First-principles data

## Ir3Ge in I4/mcm, neutral Va_Ir (13-fold site), supercell of 32 atoms
r²SCAN results
average nearest-neighbor outward relaxation at the defect site: -0.061 Å
displacement d_max of the most displaced host atom: 0.338 Å

## Pt3NbTi2 in Imma
r²SCAN results
cell volume per atom: 15.6 Å^3/atom

## BiScY3Te3 in Amm2
PET-MAD-S 1.6 (machine-learned potential) results
largest normal-mode wavenumber at the simulation cell's Brillouin-zone center: 176.4 cm^-1
mixing enthalpy with respect to Cmmm Sc4BiTe3 and Cmmm Y4BiTe3: 3.074 meV/atom

## Cu2PdSc2 in I4/mmm, (110) slab, t_film = 11.6 Å
r²SCAN results
DOS within ~0.2 eV of EF: 0.574 states/eV per atom